Computed values

## gaseous GeF2(NH2)2, name: diaminodifluorogermane
binary-encounter-Bethe (BEB) theory on G0W0 levels//ωB97X-D3(BJ) results
remark: not checked against measurements
electron-impact total ionization cross section (TICS) at 100 eV: 10.2 Å²
electron-impact total ionization cross section (TICS) at 200 eV: 8.70 Å²
electron-impact total ionization cross section (TICS) at 500 eV: 5.42 Å²
electron-impact total ionization cross section (TICS) at 1000 eV: 3.36 Å²

## gaseous BH2(OtBu), name: (tert-butoxy)borane
binary-encounter-Bethe (BEB) theory on G0W0 levels//ωB97X-D3(BJ) results
remark: not checked against measurements
electron-impact total ionization cross section (TICS) at 100 eV: 15.1 Å²
electron-impact total ionization cross section (TICS) at 200 eV: 12.1 Å²
electron-impact total ionization cross section (TICS) at 500 eV: 7.12 Å²
electron-impact total ionization cross section (TICS) at 1000 eV: 4.32 Å²